First-principles data

crystal, symmetry, method, result, experiment
Fe6Si2B, P-62m, DFT (r2SCAN), spontaneous magnetization 1.61 T; spin polarization ratio at the Fermi level -47 %, -
Ag3ReCl8, C222, r2SCAN+rVV10, spontaneous magnetization 0.092 T; spin polarization ratio at the Fermi level 66 %, -
1T-vanadium(IV) selenide, P-3m1, r2SCAN+rVV10, spontaneous magnetization 0.20 T; spin polarization ratio at the Fermi level 83 %, -
Al2Ti6C, Fm-3m, DFT (r2SCAN), spontaneous magnetization 0.20 T; spin polarization ratio at the Fermi level -66 %, -
Cu2LaF6, C2/m, DFT (r2SCAN), spontaneous magnetization 0.088 T; spin polarization ratio at the Fermi level -100 %, -
Ni15O28, P-1, r2SCAN+U, spontaneous magnetization 0.026 T, -
barium iridium trioxide (BaIrO3), C2/c, DFT (r2SCAN), spontaneous magnetization 0.17 T; spin polarization ratio at the Fermi level -76 %, "BaIrO3 (9R, C2/m): saturation moment per atom 0.006 μB (single crystal, weak ferromagnetism, approximate, below Tc)"
V3Te4, C2/m, DFT (r2SCAN), spontaneous magnetization 0.48 T; spin polarization ratio at the Fermi level 98 %, -
Ni2Mn3, P4/mmm, DFT (r2SCAN), spontaneous magnetization 1.73 T; spin polarization ratio at the Fermi level -7 %, -